Within r²SCAN+rVV10, Fe7 Rh1 (Fm-3m, cubic) is found to have a N(E) within ~0.2 eV of E<sub>F</sub> of 0.794 states/eV per atom, a spin polarisation of the electronic states near the Fermi level of -63.75 % and a highest spin moment of any atom of 3.005 Bohr magnetons.
Fe2 Mn1 Ni1 (P4/mmm, tetragonal) (-1.6% (001) biaxial strain) was studied in r2SCAN, where its N(E) within ~0.2 eV of E<sub>F</sub> equals 0.596 states/eV per atom, its Fermi-surface average of v<sub>F</sub> equals 3.692 10⁵ m/s, its spin polarisation of the electronic states near the Fermi level equals -48.47 % and its highest spin moment of any atom equals 3.493 Bohr magnetons.